DFT results

Ce₃Au₃Bi₄ intermetallic (space group I-43d) by r2SCAN+rVV10 => calculated logarithmic volume derivative of the minimum direct bandgap 0.36 eV, logarithmic volume derivative of the magnetic moment 0.21, bulk modulus −V(∂P/∂V) 74.3 GPa
calcium gold nitride (Ca₅Au₂N₄) (space group P4/ncc) by r²SCAN => calculated logarithmic volume derivative of the minimum direct bandgap 2.35 eV, bulk modulus −V(∂P/∂V) 70.9 GPa
Sr₃O(CO₄) (space group I4/mcm) by r²SCAN => calculated logarithmic volume derivative of the minimum direct bandgap 0.19 eV, bulk modulus −V(∂P/∂V) 106 GPa
AgZnPO₄ (space group P2₁/c) by r²SCAN => calculated logarithmic volume derivative of the minimum direct bandgap 1.35 eV, bulk modulus −V(∂P/∂V) 67.2 GPa